First-principles data

Q: What does r²SCAN give for ScNb₃O₈ (P4̄m2, #115)?
A: The total magnetic moment per atom is 0.00 Bohr magnetons per atom.

Task: estimate the Boltzmann equation in r2SCAN result for Ag2CdGeS4 (Pna21).
Answer: coherence fraction κ_C/(κ_P + κ_C) at room temperature from r2SCAN BTE calculations 30.15 %, ratio of largest to smallest principal lattice thermal conductivity at room temperature from the phonon Boltzmann equation at the r²SCAN level 1.24, lowest directional κ_L at room temperature (r2SCAN, phonon BTE) 0.46 W/(m K), mean relative phonon linewidth at room temperature (BTE, r2SCAN) 5.39 % and average κ_L at room temperature (BTE, r2SCAN) 0.51 W/(m K)

Task: estimate the r2SCAN+U+rVV10 result for HfV₂O₇ (R3̄, #148).
Answer: total (electronic + ionic) dielectric constant 14.3

Task: estimate the HSE result for ScNb3O6 (P-62m).
Answer: electronic dielectric constant 8.70, lowest optical phonon frequency ω_opt(Γ) 225 1/cm and top of the phonon spectrum at Γ with the LO–TO correction applied 745 1/cm

Task: estimate the r²SCAN result for a (010)-oriented surface of BaSn₄ (Cmcm, #63).
Answer: WF 4.05 eV

Q: What does r2SCAN+rVV10 give for Ta₃C₂ (R3̄m, #166)?
A: The width of the hyperbolic energy window is 0.00 eV, the CIELAB chroma C*_ab is 4, the CIE L* is 78, the CIELAB a* is 1, the CIE b* is 3 and the plasma energy (minimum over polarisation directions) is 4.58 eV.

Task: estimate the r²SCAN result for Ti₃Cu (Pm3̄n, #223) (remark: the magnetic order is undecided).
Answer: largest atom-resolved magnetic moment 0.30 μB, magnetisation μ_0M 0.00 T, abs((N_↑ − N_↓)/(N_↑ + N_↓)) at E_F 0.00 % and lowest energy among non-FM spin configurations, referenced to FM -4 meV per magnetic atom

Q: What does r²SCAN give for MnBe₂B₂ (C2/m, #12)?
A: The shear modulus is 112 GPa and the elastic modulus (E) is 268 GPa.

Task: estimate the r²SCAN result for a (001)-oriented surface of Ti₅HgB₈ (Pmmm, #47).
Answer: surface energy per unit area 1.45 J/m^2

Q: What does HSE give for Se₂S (C2, #5)?
A: The computed smallest direct gap is 2.56 eV.

Task: estimate the r²SCAN result for CsTa3Te3 (P21/m).
Answer: current spin polarization P (majority minus minority) 0.00 %, lowest Drude plasma frequency in any crystal direction 0.75 eV, largest r2SCAN plasma frequency ω_p over all directions 3.31 eV, ρλ product 43.8 10⁻¹⁶ Ω m², resistivity times electron mean free path along the axis where the product is smallest 18.1 10⁻¹⁶ Ω m² and ρλ along the worst axis 159.0 10⁻¹⁶ Ω m²

Q: What does r²SCAN give for a (221)-oriented surface of YB₄ (P4/mbm, #127)?
A: The surface energy per unit area is 2.00 J/m^2.

Task: estimate the r2SCAN+rVV10 result for W₃Mo (Pm3̄n, #223).
Answer: incompressibility 310 GPa

Task: estimate the r2SCAN+rVV10 result for Al₅Nb₃O₁₂ (P6₃/mmc, #194).
Answer: total magnetic moment per atom 0.00 Bohr magnetons per atom

Q: What does r²SCAN give for AgAsSe (Pna21)?
A: The computed band gap E_g is 0.77 eV.

Task: estimate the r²SCAN result for a (010)-oriented surface of Mg₂AlTaN₄ (Pmn2₁, #31).
Answer: valence band maximum below the vacuum level 4.66 eV